Computed values

Q: What does r²SCAN give for Ca₆ZnMnZr₈O₂₄ [R3]?
A: The volume is 13 Å³/atom.

Task: estimate the GGA-PBEsol result for CaMnF₄ [P2₁/c].
Answer: mass per unit volume 3.74 g/cm³ and formation energy with respect to competing phases 19 meV per atom

Task: estimate the r²SCAN result for NiRhAl₂ [Fm-3m].
Answer: magnetization M 0.0 Bohr magnetons per atom

Q: What does r2SCAN+D4 give for AcTe₃ [Cmcm]?
A: The incompressibility is 39 GPa.

Task: estimate the r²SCAN result for a neutral Se-site vacancy (VSe) in MgMo₃Se₄ [P-1] (μ_Se at the Se-rich limit).
Answer: formation enthalpy 3.2 eV

Task: estimate the r²SCAN result for Bi₄PdO₅(SO₄)₂ [P-4].
Answer: volume 16 Å³/atom

Q: What does HSEsol give for Li₈Sn₁₁RuBr₃₂ [P1]?
A: The volume is 29 Å³/atom.

Task: estimate the r2SCAN+U result for BaCu2O4 [Cmmm].
Answer: calculated minimum direct band gap 1.52 eV

Q: What does HSE give for CaPbMgWO₆ [P2₁]?
A: The calculated minimum direct band gap is 3.81 eV.

Task: estimate the r2SCAN+rVV10 result for Ca₃Sc₈In₃Se₈S₈ [R-3m].
Answer: incompressibility 51 GPa

Q: What does r2SCAN+rVV10 give for Tl₃Ga₃SiSe₈ [P-42c]?
A: The formation enthalpy is -0.6 eV/atom.

Task: estimate the r²SCAN result for the (21-30) facet of Co₃Ga [P6₃/mmc].
Answer: surface energy σ 1.6 J/m^2